Computed values

At the LAK on r2SCAN geometries level, an O atom (bonded to 2 In and 1 Ga; 3.56 Å from the defect) at interstitial H (charge -1; as H on metal; nearest metals Ga at 1.6 Å, Ga at 2.1 Å, Zn at 3.3 Å, In at 3.3 Å and Ga at 3.3 Å) in am-InGaZnO4 (remark: such values missed their lab check; a learned potential made the glass; usually not the lowest form at this charge) shows a ¹⁷O quadrupole coupling C_Q (eQV_zz/h) of 4.08 MHz. At the r2SCAN on r2SCAN+rVV10 geometries level, an O atom (in C2H4O2; bonded to H and C) of reacted acetic acid (turned into C3H7O2 (with CH3 from the slab, on Si)) on TMS-functionalized α-cristobalite SiO2(101) with 2.4 O-TMS and 2.4 OH per nm² (coverage = 0.61/nm2) (remark: one of several forms of this termination; other products may be lower) shows a ground-state Bader charge of O of -1.21 e, a Bader atomic charge q(O) in the core-hole final state, hole charge counted of -0.73 e and a Bader electrons gained by the adsorbate upon core-hole creation (overestimates the charge transfer) of 0.33. According to harmonic transition-state theory on rev-vdW-DF2, the reaction Ru(dmbd)(CO)3* → Ru(dmbd)(CO)2* + CO* on Ru(0001) (dmbd: 2,3-dimethylbutadiene) (remark: this method missed its lab check on barriers; a ligand is bound by another atom than usual) has a log10(k_1/s⁻¹), forward step, T = 200 °C of 10.1, a log10(k_1/s⁻¹), forward step, T = 300 °C of 10.6 and a log10(k_1/s⁻¹), forward step, T = 400 °C of 10.9. According to r2SCAN+rVV10//rev-vdW-DF2, the reaction Mo((CH3)3CN)2Cl2(g) + 1/2 N2H4(g) → Mo(s) + 2 CH3C(CH2)CH3(g) + H2(g) + 3/2 N2(g) + 2 HCl(g) (remark: this method missed its lab check, putting depositions too far uphill) has a ΔE_elec of reaction of 3.14 eV, a ΔG at 200 °C with each gas at 1 bar of -0.96 eV, a ΔG at 300 °C with each gas at 1 bar of -1.68 eV and a ΔG at 400 °C with each gas at 1 bar of -2.40 eV. According to PBE0-D3(BJ) on r2SCAN+rVV10 geometries, the reaction Hf-O + CH3OH → Hf-OCH3 + H-O of one molecule with one Hf-O bond in HfO2 in non-crystalline form (for one representative 2.2 Å Hf–O bond, attacked Hf coordinated by 8 O, leaving O by 3 Hf, at 103° and 144° to the breaking bond) (remark: a learned potential made the glass; the attacked bond doesn't fully break) has a calculated Γ-point band gap of the cell at the transition state of 6.15 eV and a calculated zone-center band gap of the reacted supercell of 6.02 eV. According to PBEsol, the band of the symmetric Ge-H stretch of GeH3 bonded to Si (2 modes per cell) at the reacting site after the step Ge2H6(g) → GeH3* + GeH3* (at the two atoms of one dimer (bare Si and bare Si)) on Si (001) (2×1 phase, H-capped elsewhere) (computational cell 2.4 nm² in area) (remark: the product may have lower forms) has an ω_harm (intensity-weighted mean) of 2057 cm-1. At the r2SCAN + harmonic transition-state theory level, F_{i} migration in intermetallic ScAl (space group Pm-3m) (remark: not checked against measurements) shows a base-10 logarithm of the diffusivity D (m²/s) at 100 °C of -21.3, a base-10 logarithm of the diffusivity D (m²/s) at 400 °C of -14.9, a base-10 logarithm of the diffusivity D (m²/s) at 800 °C of -11.9, an apparent activation energy of the diffusion coefficient at 400 °C of 1.07 eV and a common logarithm of the diffusion frequency factor D₀ in m²/s at 400 °C of -6.9.